Computed values

| compound | space group | theory | shear modulus [GPa] | tensile modulus [GPa] | Poisson's ratio ν | density ρ [g cm⁻³] | bulk modulus under hydrostatic loading [GPa] | universal elastic anisotropy index |
|---|---|---|---|---|---|---|---|---|
| Y₈SiSe₃S₃ | R3̄m | DFT-r2SCAN | 47.8 | 119 | 0.24 | 4.93 | 77.6 | 0.52 |
| Sc₂Mg₃Ag₃ | R3m | DFT-r2SCAN | 27.6 | 73.0 | 0.32 | 5.16 | 68.9 | 2.2 |